DFT results

Compound; Symmetry; Case; Theory; Remark; Top optical phonon [cm⁻¹]
Heusler NbRu2Al; -; +1.5% [111] uniaxial strain, lateral dimensions fixed; SevenNet-0 (machine-learned potential); without LO-TO splitting; 266
L12 AlCu3; Pm-3m; at 3 GPa; LDA; without LO-TO splitting; 321